First-principles data

## Mn2Ni2H [Cmce]
r2SCAN results
total magnetic moment per atom: 0.00 μB/atom

## SrTcAs₂ [Imm2]
r2SCAN results
remark: the magnetic order is undecided
total magnetic moment per atom: 0.20 μB/atom

## CuHg [Pm-3m]
r2SCAN+rVV10 results
ΔH_f: 0.15 eV atom⁻¹

## YInHfTe₅ [P1̄]
r2SCAN+rVV10 results
ΔH_f: -0.93 eV atom⁻¹

## Ca5As8 [C2/m]
r2SCAN results
D_calc: 4.01 g cm⁻³
formation energy with respect to competing phases: 14 meV/atom
cohesive energy (E_coh): 3.56 eV atom⁻¹

## CuHfTaTe₅ [Cmc2₁]
r2SCAN+rVV10 results
D_calc: 7.67 g cm⁻³
formation energy with respect to competing phases: 35 meV/atom
cohesive energy (E_coh): 4.50 eV atom⁻¹
electronic DOS g(E_F): 0.08 per eV per atom

## h-YFO [P6₃cm]
HSE06 results
computed E_gap: 3.05 eV
measured: YFeO3 (Pnma): band gap 2.6 eV (n-type electrode)

## NiSi₂O₅ [C2/c]
r2SCAN+U results
remark: the magnetic order is undecided
maximum local moment m_max: 1.67 Bohr magnetons
magnetization: 0.00 T
magnetic energy difference ΔE = E_other − E_FM (lowest-energy other order): 0.0 meV per magnetic atom